First-principles data

rev-vdW-DF2 gives MoI3 adsorbed on Mo(111) (remark: this method missed its lab check on binding energies) a Gibbs adsorption energy within the harmonic approximation at 200 °C and 10 Pa of -7.07 eV, a Gibbs adsorption energy within the harmonic approximation at 300 °C and 10 Pa of -6.77 eV and a Gibbs adsorption energy within the harmonic approximation at 400 °C and 10 Pa of -6.48 eV.
RPBE//rev-vdW-DF2 predicts that Hdmpd adsorbed on Ru(10-15) (Hdmpd: 2,4-dimethyl-1,3-pentadiene) (remark: the same calculation in rev-vdW-DF2 missed its lab check on binding energies) has a Gibbs adsorption energy within the harmonic approximation at 200 °C and 10 Pa of -0.14 eV, a Gibbs adsorption energy within the harmonic approximation at 300 °C and 10 Pa of 0.16 eV and a Gibbs adsorption energy within the harmonic approximation at 400 °C and 10 Pa of 0.46 eV.